First-principles data

Crystal & Symmetry & Case & Functional & Remark & Result \\
\hline
ScPdAuAg & I$\bar{4}$m2 & neutral Sc$_{Au}$, simulation box of 32 atoms & r2SCAN & - & average displacement of first-nearest-neighbor atoms away from the defect site 0.019 Å; largest displacement of a host atom 0.163 Å \\
Zr$_{2}$PbC & P6$_{3}$/mmc & - & PET-MAD-S 1.6 (machine-learned potential) & - & average volume per atom 18.7 Å3/atom \\
Ba$_{6}$SrCa$_{5}$Mg$_{4}$ & C2/m & - & PET-MAD-S 1.6 (machine-learned potential) & - & formation energy per atom -0.01 eV/atom \\
InBiO$_{4}$ & P2/c & Cl$_{O}$ (next to 2 Bi and 1 In), 1 in every 16 substituted & PBEsol & - & ΔE$_{sub}$ 1.38 eV \\
YNiF$_{5}$ & C2/c & - & r2SCAN+rVV10 & not the ground state & formation energy per atom -3.48 eV/atom \\
ScZnIn (11$\bar{2}$0) & P6$_{3}$mc & slab thickness = 8.9 Å & optB86b-vdW & doubtful: it includes the strain energy of another functional's geometry & surface energy per unit area 1.42 J m⁻² \\
MgAu2ZnAl & P3m1 & - & r2SCAN & - & average DOS within approximately ±0.4 eV of the Fermi level 0.234 states/eV per atom \\
ZrTa$_{2}$NbN$_{4}$ (11$\bar{2}$0) & P$\bar{6}$m2 & slab thickness = 4.5 Å & HISS & doubtful: it includes the strain energy of another functional's geometry & surface energy per unit area 2.78 J m⁻² \\
ScIn2Ga4AlAs8 & Pm & - & HSE06 & - & average volume per atom 25.0 Å3/atom \\
ZrTiCoPd (110) & P4mm & slab thickness = 4.2 Å & r2SCAN & - & calculated VBM–CBM gap 0.00 eV \\
Ta$_{2}$VO$_{6}$ & P$\bar{3}$1m & neutral vanadium self-interstitial, 27 atoms per supercell, pure elements as reference & r2SCAN & - & formation enthalpy 0.44 eV \\
CdZn$_{7}$S$_{5}$Se$_{3}$ & P3m1 & - & RS-DDH & - & calculated widest band gap in the vicinity of the Fermi level 2.561 eV; calculated HOMO-LUMO energy gap ΔE$_{HL}$ 2.561 eV \\